PbMgF₄ (lead magnesium fluoride) [Cmcm] / GGA-PBEsol / formation energy: -2.9 eV/atom